Simulation summary

[LAK on r²SCAN geometries] amorphous In-Ga-Zn oxide (In:Ga:Zn = 1:3:6), O atom (bonded to 1 In and 3 Zn; 3.24 Å from the defect) at an O vacancy holding one H (charge +1; as H on metal; the missing O was bonded to 1 In, 1 Ga and 1 Zn; nearest metals Ga at 2.0 Å, Zn at 2.3 Å, In at 2.7 Å, Zn at 3.3 Å and Zn at 3.5 Å) (remark: such values missed their lab check; a learned potential made the glass; includes a lasting rearrangement of the glass): ¹⁷O C_Q = 2.10 MHz
[r²SCAN-D4//ωB97X-D3(BJ)] the gas-phase dissociative electron attachment e⁻ + IrH(chd) → Ir(chd)⁻ + H, chd: 1,3-cyclohexadiene (remark: not checked against measurements): 0 K thermochemical threshold energy = 2.99 eV
[r²SCAN+rVV10//rev-vdW-DF2] Ni adatom formation via Ni(CH3CH(CH3)NC(CH2)NCH(CH3)CH3)* → Ni* + CH3CH(CH3)NC(CH2)NCH(CH3)CH3* on the Si-terminated (111) face of NiSi2 (remark: the same calculation in rev-vdW-DF2 missed its lab check; no saddle was found on the path): proposed-path barrier height above the adsorbed initial state = 0.27 eV
[transition-state theory on HSE06-D3(BJ)//r²SCAN+rVV10] α-cristobalite SiO2(101) with single silanols (one OH per surface Si) at 4.9 per nm², reaction O-InMe2* + NH3 → O-InMe(NH2)* + CH4 (co-reactant's ligand exchange; following O-H* + InMe3 → O-InMe2* + CH4; the grafted In is bonded to one O and one OH of the surface), surface supercell of 1.63 nm² (remark: r2SCAN+rVV10 missed its lab check on barriers): lg(r/s⁻¹) per free surface site, gas → TS, 1 Torr, 200 °C = -1.3, lg(r/s⁻¹) per free surface site, gas → TS, 1 Torr, 300 °C = -0.7, lg(r/s⁻¹) per free surface site, gas → TS, 1 Torr, 400 °C = -0.2, log10[k(100 °C)/s⁻¹], starting from the adsorbed state = -3.3, log10[k(200 °C)/s⁻¹], starting from the adsorbed state = -0.1, log10[k(300 °C)/s⁻¹], starting from the adsorbed state = 1.9
[r²SCAN+rVV10] freestanding (100)-oriented HfO2 thin film 6 cation layers thick, cut from the ferroelectric orthorhombic Pca2_1 phase, polarization along c, H2O adsorbed on both sides, 4 per side per 25 Å² surface cell (remark: not checked against measurements): avg. cation Bader charge, cation layer no. 1 from surface, avg. of both faces = 2.68 e, avg. cation Bader charge, cation layer no. 2 from surface, avg. of both faces = 2.66 e, avg. cation Bader charge, cation layer no. 3 from surface, avg. of both faces = 2.66 e
[ωB97X-D3(BJ)] transition state for the gas-phase abstraction reaction Nb(CH3)3Cl2 + H → Nb(CH3)3Cl + HCl, doublet PES: r(Nb–Cl) for the bond being broken = 2.36 Å, Mayer bond order (MBO) of the Nb–Cl bond being broken = 0.98, length of the developing hydrogen–chlorine bond = 1.74 Å, Mayer bond order between the bond-forming H and Cl atoms = 0.30
[HSE06 on r²SCAN geometries] non-crystalline InGaZnO4, O atom (bonded to 2 Ga and 2 Zn; to 1 In, 2 Ga and 2 Zn without the defect; 2.69 Å from the defect) at an O vacancy holding one H (charge -1; as H on metal; the missing O was bonded to 1 In and 3 Ga; nearest metals Ga at 2.0 Å, Ga at 2.2 Å, Ga at 2.5 Å, In at 2.5 Å and In at 2.9 Å) (remark: such values missed their lab check; a learned potential made the glass; metals trap two of the electrons, and in HSE06 such forms are almost never as stable as charge +1): ¹⁷O C_Q = -2.30 MHz
[DD-PBE0 on HSE06 geometries] sinoite (Si2N2O), nitrogen vacancy neighboring an oxygen antisite on the nitrogen site, charge -1, spin 1/2, about C1 symmetry, nucleus: Si with 1 O at 1.68 Å, 2 N at 1.76 to 1.80 Å and 1 Si at 2.36 Å, 2.36 Å from the atom with the most spin: site spin magnetisation (Voronoi-cell integration) = 0.211 electrons
[rev-vdW-DF2//r²SCAN+rVV10] bare TiN(100) surface, reaction Mo(PhEt)2 → C16H19Mo* + H* (by C-H scission, on the surface's metal atoms; Mo(PhEt)2 = bis(ethylbenzene)molybdenum) at a full inhibitor layer of butanethiol (bound by BuSH → C4H9S* + ½ H2; 5.6 per nm²), less one molecule per cell,, supercell area of 1.78 nm² (remark: not checked against measurements; a structure isn't fully relaxed; from a constrained structure, not a true saddle; its electronic state is in doubt; the reference layer relaxed to a lower form): activation barrier from the adsorbed state = 3.67 eV
[rev-vdW-DF2//r²SCAN+rVV10] fluorinated rutile SnO2 (110) facet with 9.3 × 10¹⁴ F atoms/cm², reaction Sn(acac)2* + F* + Hacac(g) → Sn(acac)3* + HF(g) at a top Sn atom (originally bonded to 5 O and 1 F), cell area 1.29 nm² (remark: not checked against measurements; a state may be metastable; crowded by its periodic images; sensitive to the slab's thickness): ligand-uptake reaction energy = 0.50 eV
[LDA] charge-compensated La/Sc co-doped polar orthorhombic Hf0.5Zr0.5O2 (Pca2_1) with La on 3.12% and Sc on 3.12% of cation sites and vacancies on 1.56% of O sites, mechanically free, single Hf15Zr15LaScO63 SQS, monodomain, long axis as 1, polarization as 3, sign of P taken from the fluorite reference (remark: not checked against measurements): elastic stiffness coefficient c44 (Voigt notation) = 87 GPa, elastic stiffness coefficient c55 (Voigt notation) = 89 GPa, elastic stiffness coefficient c66 (Voigt notation) = 122 GPa
[HSE06-D3//r²SCAN+rVV10] freestanding MoS2 monolayer with adsorbed MoOCl4, molecular adsorption, coverage 0.72 nm⁻² (remark: not checked against measurements; the gap nearly closes, so it's sensitive to the cell and method): E_ads (negative for stable adsorption) = -0.91 eV
[B2GP-PLYP-D3(BJ)//ωB97X-D3(BJ)] the gas-phase dissociative ionization e⁻ + AlClI → AlI⁺ + Cl + 2 e⁻ (remark: not checked against measurements): 0 K thermochemical threshold energy = 11.69 eV
[r²SCAN+rVV10] Si(100)-(2×1):Cl with one Cl per dimer atom, etch step (*Si)2(*SiCl)SiCl + CF2(g) → (*Si)2SiCl-CF2-*SiCl (CF2 inserting into the Si-Si dimer bond), in-plane cell area of 1.18 nm² (remark: its k-points omit Γ, so the gap may be too wide): E_HOMO (slab, before reaction, vs. vacuum) = -6.21 eV, slab LUMO energy vs. vacuum before the reaction step = -4.71 eV, position of the slab's highest occupied electronic level after the step and loss of any gaseous product (vacuum level set to zero) = -6.36 eV, position of the slab's lowest empty electronic level after the step and loss of any gaseous product (vacuum level set to zero) = -4.78 eV
[HSE06 ΔSCF on r²SCAN+rVV10 geometries] hydroxylated β-Ga2O3(010) at a terminal OH coverage of 5.8 nm⁻² and a bridging OH coverage of 5.8 nm⁻², Si atom (in C3H9Si; bonded to 3 C, and to O of the surface) of the adsorbed product of the step O-H* + SiMe3(NMe2) → O-SiMe3* + HNMe2, θ = 0.73 nm⁻² (remark: its lab check passed, but had no case like this; the product may have lower forms): Si 2p3/2 binding energy (referenced to the vacuum level of the adsorbate-free surface, calibrated to one measured line) = 105.48 eV
[HSE06 on r²SCAN geometries] amorphous In-Ga-Zn oxide (In:Ga:Zn = 1:1:4), O atom (bonded to 1 In, 1 Ga and 1 Zn; 3.15 Å from the defect) at interstitial H (charge -1; as a hydroxyl; nearest metals Ga at 2.4 Å, Zn at 2.5 Å, Zn at 2.6 Å, Ga at 2.8 Å and Ga at 3.0 Å) (remark: such values missed their lab check; a learned potential made the glass; it may ionize in a larger cell; metals trap two of the electrons, and in HSE06 such forms are almost never as stable as charge +1): ¹⁷O C_Q = 5.49 MHz
[transition-state theory on rev-vdW-DF2//r²SCAN+rVV10] bare copper(111), reaction Hf(NMe2)4 → C8H23HfN4* + H* (by C-H scission; Hf(NMe2)4 = tetrakis(dimethylamido)hafnium) at a full inhibitor layer of pivalic acid (bound by tBuCOOH → C5H9O2* + ½ H2; 3.4 per nm²), less one molecule per cell,, surface cell area 1.48 nm², p = 10 Pa (remark: not checked against measurements; assumes that the H is carried off; no path to this product was searched; the inhibitors move aside, over an unknown barrier; with estimated vibrations): common logarithm of the net per-site reaction rate in s⁻¹ at 150 °C, competition from other reactions ignored = -7.5, common logarithm of the net per-site reaction rate in s⁻¹ at 250 °C, competition from other reactions ignored = -7.1, common logarithm of the net per-site reaction rate in s⁻¹ at 350 °C, competition from other reactions ignored = -6.8
[ωB97M-V without VV10//ωB97X-D3(BJ)] gaseous Mo(CO)4(CNMe), name: tetracarbonyl(methyl isocyanide)molybdenum (remark: not checked against measurements): mean static electronic polarizability volume α′ = 22.5 Å3
[harmonic transition-state theory on r²SCAN+rVV10//rev-vdW-DF2] PH2* dissociation to PH* + H* on Si-terminated IrSi(011) (cell axes ordered b < a < c) (remark: the same calculation in rev-vdW-DF2 missed its lab check on barriers): decadic logarithm of the forward rate coefficient in s⁻¹ at 200 °C = 7.3, decadic logarithm of the forward rate coefficient in s⁻¹ at 300 °C = 8.4, decadic logarithm of the forward rate coefficient in s⁻¹ at 400 °C = 9.1, base-10 logarithm of the per-site reverse rate constant in s⁻¹ at 300 °C and unit coverages = 5.8
[r²SCAN+rVV10] Gd,Si-codoped t-ZrO2 (P42/nmc) with 12.5% Gd and 6.25% Si on the cation sublattice and 3.12% of O sites vacant for charge compensation, stress-free, Zr26Gd4Si2O62 SQS supercell, one configuration (remark: not checked against measurements; the tetragonal cell is distorted, and is tetragonal only on average; 4f levels left out): computed band gap (counting any defect levels) = 4.2 eV
[PBEsol on r²SCAN+rVV10 geometries] anatase TiO2 supercell of 16 formula units with 1 Sr substituting for Ti and 2 F for O, most stable configuration found, cell and ions fully relaxed, P-4m2 symmetry, ideal anatase axes (a ≤ b) (remark: not checked against measurements): average BEC of Ti along a = 6.30 e, mean Ti BEC along b = 6.30 e, average Born effective charge of Ti along the c axis = 5.61 e, average BEC of Sr along a = 2.49 e, mean Sr BEC along b = 2.49 e, average Born effective charge of Sr along the c axis = 2.81 e
[r²SCAN+rVV10] hydrogenated amorphous silicon carbonitride (SiCN:H) with 39% H (modelled as Si36N22C28H54), reaction Si-H + H2O → Si-OH + H2 of one molecule with one Si-H bond, at one 1.49 Å bond picked for a low transition state, with the attacked Si bonded to 1 H, 2 N and 1 C, and the leaving H to 1 Si (remark: barely checked against measurements; the glass is a bond-switching model; other bonds change too; probably about 0.2 eV too low, to judge by coupled cluster on molecules): energy of the transition state with respect to the separated reactants (free molecule and glass) = 1.09 eV, transition-state energy above the molecule's lowest state beside the bond = 1.51 eV
[r²SCAN+rVV10] bare molybdenum(110), reaction RuCp2 → Ru(C5H5)* + C5H5* (RuCp2 = bis(cyclopentadienyl)ruthenium), supercell area of 1.12 nm² (remark: this method missed its lab check on barriers; a higher saddle may lie on the way; crowded by its periodic images): transition-state energy relative to the separated reactants = -2.87 eV
[r²SCAN] alpha′-InAg3 (remark: not checked against measurements): ballistic conductance per unit area across the (001) plane = 0.793 ×10¹⁵ S/m², ballistic conductance per unit area across the (110) plane = 0.844 ×10¹⁵ S/m², ballistic conductance per unit area across the (111) plane = 0.829 ×10¹⁵ S/m², ⟨G/A⟩ in the ballistic limit, averaged over all plane normals = 0.823 ×10¹⁵ S/m²
[ωB97X-D3(BJ)] gaseous Ru(C2H4), name: (ethylene)ruthenium: stockholder (Hirshfeld) charge on Ru = 0.25 e, Hirshfeld charge of the ethene ligand = -0.25 e, Hirshfeld Nα − Nβ for the Ru atom = 1.97, Hirshfeld spin population on the ethylene ligand = 0.03
[ωB97X-D3(BJ)] homogeneous gas reaction in which SiBr4 and Al(CH3)3 swap ligands to yield SiBr3CH3 and Al(CH3)2Br: ΔS of reaction at 1 bar and 298 K = 14.3 J/(mol K), ZPE contribution to the enthalpy of reaction = 6.1 kJ mol⁻¹
[ωB97X-D3(BJ)] gaseous RuO2Br⁺, triplet, cation of: bromodioxoruthenium (remark: a ground state's spin is unsure): center-to-ligand Ru-O separation = 1.626 Å, Ru–Br distance = 2.286 Å, Br-Ru-O bond angle = 114 °, ∠O–Ru–O = 128 °
[rev-vdW-DF2] CH2CHCHC(ads) on Rh(211) (remark: this method missed its lab check): formation energy referenced to gas-phase CH4 and H2 = 2.71 eV
[rev-vdW-DF2] the reaction PO* → O* + P* on Si-terminated PtSi(011) (axes b < a < c): O-P separation at the saddle point for the dissociating bond = 2.48 Å, absolute value of the transition-state imaginary frequency, frozen slab = 207 cm^-1, net Bader charge of the adsorbate at the transition state = -1.48 e, ZPE(TS) − ZPE(reactant state) = -0.03 eV
[RPBE//rev-vdW-DF2] the reaction CCN* → CN* + C* on Al-terminated RuAl(100) (remark: not checked against measurements): surface reaction energy ΔE, each adsorbate in its own cell = 0.49 eV
[r²SCAN] C (Fd-3m, No. 227), nitrogen at an interstitial site, charge state +1 (remark: such values missed their lab check): initial-state C 1s core-level binding energy shift relative to the pristine crystal for an atom 1.3 Å from the defect center = 2.33 eV, C 1s binding-energy shift from the defect-free crystal in the initial-state approximation (average of 2 atoms 1.4 Å from the defect center) = 1.77 eV, initial-state C 1s core-level binding-energy shift relative to the perfect crystal, averaged over 2 atoms 2.2 Å from the defect center (3rd highest value among 3 site types at that distance) = 0.54 eV, initial-state C 1s core-level binding-energy shift relative to the perfect crystal, averaged over 2 atoms 2.2 Å from the defect center (2nd highest value among 3 site types at that distance) = 0.68 eV, initial-state C 1s core-level binding energy shift relative to pristine bulk, averaged over 2 atoms at 2.2 Å from the defect center (highest value among 3 inequivalent site types at that distance) = 1.02 eV, C 1s binding-energy shift from the defect-free crystal in the initial-state approximation (average of 2 atoms 2.4 Å from the defect center) = 0.64 eV
[RPBE] P at the (10-11)[1-210] symmetric tilt grain boundary of hcp Ru, 0.66 nm² per solute atom (remark: only its sign in r2SCAN was checked against measurements): solute-induced change in the work of separation per solute atom in the Rice-Wang model, solute staying where cleavage leaves it (negative = embrittling) = -1.16 eV